DFT results

When TaPtAl [F-43m] is calculated with r2SCAN+SOC, the hole mass (harmonic mean over directions) is 0.388 m_e. When the point defect Hf_Zr (18-fold site) in Zr₂Ru₁₂Si₇ [P-6] (on 1 of 4 sublattice sites) is calculated with r2SCAN, the density of states within about 0.4 eV of the Fermi level is 0.767 states/eV per atom. When the point defect Ga_Al in HfRhPtAl [I-4m2] (on 1 of 8 sublattice sites) is calculated with PBEsol+DMFT, the largest lasting moment of a d shell in the paramagnet is 0.051 μB and the largest instantaneous moment of a d shell is 1.191 μB. We ran HSEsol on a (11-20)-oriented CoNi₃ surface [P-6m2] (film 3.7 angstroms in thickness) (remark: doubtful: the cells may be in different spin or electronic states, so their differences needn't come from the stated change) and found that its density of states within about 0.2 eV of the Fermi level is 0.204 states/eV per atom, its spin polarisation near the Fermi level is 20.05 % and its largest spin moment on one atom is 2.258 μB. We ran r2SCAN+rVV10 on FeNiTe [P-3m1] and found that its formation energy is -0.13 eV/atom. When MgBeZn₂Te₄ [Pm] is calculated with r2SCAN, the bulk modulus is 48 GPa. We ran HSE12 on the point defect Hᵢ[0] in Ca₂MgCu₂ [P-3m1] (30-atom simulation cell) and found that its density of states within about 0.4 eV of the Fermi level is 0.504 states/eV per atom. We ran HISS+SOC on a (010)-oriented ordered BeHg₀.₅Zn₀.₅Se₂ surface [Cm] (film 7.7 angstroms in thickness) and found that its theoretical smallest direct gap is 3.103 eV. We ran PBEsol on a (001)-oriented SrSeO₃ surface [P2₁/m] (film 18.7 angstroms in thickness) and found that its theoretical band gap is 3.58 eV. When a (100)-oriented ordered ZnS₀.₂Te₀.₈ surface [Imm2] (film 8.4 angstroms in thickness) is calculated with vdW-DF2, the electron affinity is 4.01 eV. When Sb substituting for Co in Mn2CoAl [F-43m] (1 in 8) is calculated with r2SCAN (remark: doubtful: the moment doesn't fit the electron count, so bands are partly filled on this k-mesh), the net spin moment of the cell is 69.33 μB and the largest spin moment on one atom is 3.907 μB. When the point defect Sn_Ga in LaRh₂GaGe [I4mm] (on 1 of 5 sublattice sites) is calculated with HSEsol, the density of states within about 0.4 eV of the Fermi level is 0.358 states/eV per atom. When the point defect Al_Ge (site 1 of 5) in Ti₄GaGe₇ [C2] (on 1 of 28 sublattice sites) is calculated with r2SCAN, the density of states within about 0.4 eV of the Fermi level is 0.293 states/eV per atom. We ran r2SCAN on the point defect Sn_Pb (site 3 of 4) in ordered PbS₀.₇₅Se₀.₁₂₅Te₀.₁₂₅ [P2/m] (on 1 of 16 sublattice sites) and found that its substitution energy is 0.58 eV. We ran optPBE-vdW on a (110)-oriented Ag₃Cu₂ surface [I4/mmm] (film 7.9 angstroms in thickness) (remark: doubtful: it includes the strain energy of another functional's geometry) and found that its surface energy is 1.06 J/m2. When Sn substituting for Nb (site 1 of 3) in Nb6CN5 [P-6m2] (1 in 24) is calculated with r2SCAN+SOC, the density of states within about 0.4 eV of the Fermi level is 0.307 states/eV per atom. We ran WC on a (110)-oriented BaAu₂Si surface [I4₁/amd] (film 5.6 angstroms in thickness) and found that its theoretical band gap is 0.00 eV. When BaAgCrTe₃ [P2₁/m] is calculated with HISS, the theoretical band gap is 0.56 eV. When Mg₂Cd₄Se₃S₂Te [Cm] is calculated with MS0 (remark: doubtful: it includes the strain energy of another functional's geometry), the energy of mixing from Mg2Cd4Se5Te and Mg2Cd4S5Te in the Cm structure is -2.504 meV/atom. We ran PBEsol on a (11-20)-oriented CsAgSnCl₆ surface [P312] (film 10.2 angstroms in thickness) and found that its surface energy is 0.19 J/m2. We ran r2SCAN+D3(BJ) on an ultrathin sheet of Pt₃Se₄Te₂ [Cm] (1-layer) and found that its mean distance to the nearest neighbour is 2.547 Å, its height between the outermost atoms is 2.882 Å, its lattice constant a is 3.780 Å and its lattice constant b is 19.63 Å. When Mg₃Ir₂RhGa₃ [P-62m] is calculated with PET-OMAD-S (machine-learned potential), the volume is 15.3 Å³/atom. When the (010) surface of Li5ReN4 [Pmmn] (10.0 Å film) is calculated with r2SCAN, the ionization potential is 4.21 eV. When a (0001)-oriented In₂Te surface [P-3m1] (film 5.5 angstroms in thickness) is calculated with MGGAC, the ionization potential is 4.88 eV.